First-principles data

r2SCAN meta-GGA gives the (201) surface of SrAcRh (Pnma) a surface energy per unit area of 0.53 J/m^2.
r2SCAN meta-GGA predicts that the (100) surface of CaTiSiO5 (C2/c) has an E_vac − E_VBM of 6.91 eV.
r²SCAN+rVV10 gives Ag₂HgSiTeSe₃ (P1) a calculated density of 6.46 g/cm³, a formation energy with respect to competing phases of 41 meV per atom and an atomization energy per atom of 3.06 eV per atom.
r²SCAN+rVV10, harmonic gives Ag₂SnSe₂S (Cmc2₁) (element: Ag) a lowest optical phonon frequency ω_opt(Γ) in r2SCAN (< 0 if imaginary) of 22 1/cm, a r2SCAN maximum zone-center phonon frequency without the nonanalytic correction of 304 1/cm, a lowest cell-doubling phonon frequency (r2SCAN, negative if imaginary) of 5 1/cm, a softest unstable phonon frequency calculated with the r2SCAN functional (negative, or 0 if there is none) of 0 1/cm, an upper limit of the r2SCAN phonon spectrum of 314 1/cm and a mean vibrational frequency from the r²SCAN functional of 133 1/cm.
HSE06 hybrid DFT gives CdGaPS (R3m) a theoretical minimum direct band gap of 2.14 eV and a theoretical band gap including spin-orbit coupling of 2.11 eV.
HSE06 hybrid DFT gives AgInGeS4 (I-4) a theoretical minimum direct band gap of 2.13 eV.
r²SCAN+rVV10 gives Rb2Hf3Te6 (C2/m) a volume of 34.1 Å3/atom.
r2SCAN meta-GGA gives α-BaAl₂Ge₂ a G of 39 GPa and an elastic modulus (E) of 95 GPa.
HSE06 hybrid DFT predicts that Ba2Cu(AsO4)2 (C2/m) has a theoretical energy band gap of 4.19 eV.
DD-r²SCANH with spin-orbit coupling gives lanthanum gallium garnet (La₃Ga₅O₁₂) (Ia3̄d) a theoretical energy band gap of 5.88 eV.
r2SCAN meta-GGA predicts that the one-dimensional long-period superstructure PdCu₃(107) surface (P4/mmm) has a surface energy per unit area of 1.81 J/m^2.
G0W0@r²SCAN predicts that ilmenite-type zinc metatitanate (R3̄) has a theoretical direct–fundamental quasiparticle gap difference (G₀W₀, electron–hole interaction neglected) of 0.02 eV.